Calculated properties

Task: estimate the ωB97M-V//ωB97X-D3(BJ) result for gaseous MoCl3(NEtMe)⁻ (anion of: trichloro(ethylmethylamido)molybdenum).
Answer: GS spin multiplicity 4

Q: What does ωB97M-V//ωB97X-D3(BJ) give for gaseous Mo(C2Me2)(CO)4⁻ (anion of: (2-butyne)tetracarbonylmolybdenum)?
A: The GS spin multiplicity is 2.